Simulation summary

At the PBEsol level, Cd3Cu [P4/mmm] (remark: doubtful) shows an electronic DOS in a window of about ±0.2 eV centered on the Fermi energy of 0.349 states/eV per atom and a mean Fermi speed of 10.10 10⁵ m/s.
According to r²SCAN, Au2GaO6Sc [P2/m, #10] (remark: doubtful) has a conduction-band effective mass of 4.29 mₑ.